{"compound": "ordered Sn0.5Si0.5O2", "space_group": "Cmmm", "method": "PBEsol", "remark": "without LO-TO splitting", "ω_max(Γ) [cm^-1]": 826}
{"compound": "CdHgZnS3", "space_group": "P3m1", "system": "+1% biaxial strain in the (0001) plane", "method": "PBE", "remark": "without LO-TO splitting", "ω_max(Γ) [cm^-1]": 303}
{"compound": "Ba2AlSbO6", "space_group": "P4/mmm", "method": "PBEsol", "remark": "without LO-TO splitting", "ω_max(Γ) [cm^-1]": 672}
{"compound": "Lu2AlAs3", "space_group": "P-6m2", "method": "PET-OMat-S (machine-learned potential)", "remark": "without LO-TO splitting", "ω_max(Γ) [cm^-1]": 281}
{"compound": "Cr3GaO", "space_group": "Pm-3m", "system": "at 10 GPa", "method": "SevenNet-l3i5 (machine-learned potential)", "remark": "without LO-TO splitting", "ω_max(Γ) [cm^-1]": 535}
{"compound": "ScTaInC", "space_group": "P-6m2", "method": "PET-OMat-S (machine-learned potential)", "remark": "without LO-TO splitting", "ω_max(Γ) [cm^-1]": 593}
{"compound": "NbCoSn", "space_group": "F-43m", "system": "+1.5% biaxial strain in the (001) plane", "method": "PBEsol", "remark": "without LO-TO splitting", "ω_max(Γ) [cm^-1]": 250}
{"compound": "Cd3HgZnS5", "space_group": "Cm", "method": "PBEsol", "remark": "without LO-TO splitting", "ω_max(Γ) [cm^-1]": 306}
{"compound": "V2CN", "space_group": "P4/mmm", "system": "-2.4% biaxial strain in the (110) plane, other dimensions held", "method": "GFN1-xTB (tight binding)", "remark": "without LO-TO splitting", "ω_max(Γ) [cm^-1]": 567}
{"compound": "KLaRu2O6", "space_group": "Amm2", "system": "+3% biaxial strain in the (001) plane", "method": "MACE-MPA-0+D3(BJ) (machine-learned potential)", "remark": "without LO-TO splitting", "ω_max(Γ) [cm^-1]": 533}
{"compound": "Cu2InGaO4", "space_group": "C2/m", "system": "at 2.5 GPa", "method": "MACE-MPA-0 (machine-learned potential)", "remark": "without LO-TO splitting", "ω_max(Γ) [cm^-1]": 627}
{"compound": "MgCl2", "system": "sheet", "method": "AM05", "remark": "without LO-TO splitting", "ω_max(Γ) [cm^-1]": 402}